First-principles data

compound & symmetry & system & method & remark & result \\
\hline
Nb-Mo compound NbMo$_{2}$ & I4/mmm & (0 0 1) surface, 14.3 Å slab & DFT-PBEsol & - & electronic density of states near the Fermi level (within about 0.2 eV) 1.139 states/eV per atom \\
stannite copper zinc germanium sulfide & I$\bar{4}$2m & Re on the Zn site (Re$_{\mathrm{Zn}}$), substitution level 1/5 & DFT-PBEsol & doubtful & net μ$_{spin}$ per cell 0.400 Bohr magnetons; largest atomic spin magnetic moment 0.067 Bohr magnetons \\
Ti3Se4STe & Cm & - & HSE06+D3(BJ) & doubtful: it includes the strain energy of another functional's geometry & formation energy referenced to the P31m phases of Ti$_{3}$S$_{5}$Te and Ti$_{3}$Se$_{5}$Te -0.932 meV per atom \\
rubidium rhodium oxide (Rb$_{4}$RhO$_{5}$) & I4 & - & N12 & - & largest atomic spin magnetic moment 1.251 Bohr magnetons \\